When Sr₄N₂Te (Cmcm) is calculated with r2SCAN+rVV10, the electron DOS mass mde is 0.37 m_0, the effective density of states for electrons at room temperature is 5.6e+18 cm^-3, the energy separation to the next conduction band is 0.36 eV, the mh is 1.7 m_0, the valence-band density-of-states effective mass is 1.8 m_0 and the effective valence band density of states (300 K) is 6.1e+19 cm^-3.
When Li₄AlCr₃O₈ (P2/m) is calculated with r2SCAN+U, the CBM effective mass is 6.40 m_0.
We ran DFT-r2SCAN on Co₅Ir₄ (I4/mmm) and found that its imaginary part of the interband dielectric function at 3 eV is 17 and its imaginary part of the interband dielectric function at 5 eV is 6.5.
We ran DFT-r2SCAN on ordered Cs₀.₅Li₀.₅ReO₄ (P3̄m1) and found that its effective mass of electrons in the (001) plane is 7.3 m_0 and its c-axis electron effective mass is 9.6 m_0.
We ran r2SCAN+rVV10 on KPdHCl₆ (P1̄) and found that its volume is 22.6 A^3/atom.
We ran DFT-r2SCAN on Ca₂RhIrSn₄ (Amm2) and found that its calcium 3d density of states at the Fermi energy per eV per calcium atom is 0.26, its rhodium 4d density of states at the Fermi energy per eV per rhodium atom is 0.33, its iridium 5d density of states at the Fermi energy per eV per iridium atom is 0.35, its tin 5s density of states at the Fermi energy per eV per tin atom is 0.040 and its tin 5p density of states at the Fermi energy per eV per tin atom is 0.29.
We ran r2SCAN+rVV10 on Ag₅AuTe₆ (C2/m) and found that its absorption cross section per particle volume (C_abs/V) for a small sphere immersed in water, 400 to 700 nm is 31 μm²/μm³ and its absorption cross section per particle volume (C_abs/V) for a small sphere immersed in water, 700 to 1350 nm is 2.6 μm²/μm³.
We ran DFT-r2SCAN on Li₄MgGe₂S₇ (Cc) and found that its electron DOS mass mde is 3.7 m_0, its effective density of states for electrons at room temperature is 1.8e+20 cm^-3, its energy separation to the next conduction band is 0.00 eV, its mh is 1.7 m_0, its valence-band density-of-states effective mass is 2.4 m_0 and its effective valence band density of states (300 K) is 9.2e+19 cm^-3.